Simulation summary

- ordered Sb₂Se₀.₅Te₂.₅ in C2/m, monoclinic, 2D sheet, 1L nanosheet: rev-vdW-DF2 calculated minimum direct band gap 0.871 eV
- ordered Ge₀.₅Si₀.₅O₂ in P-42₁m, tetragonal, (100) face, 6.5 Å thick film: GGA-PBEsol calculated minimum direct band gap 2.852 eV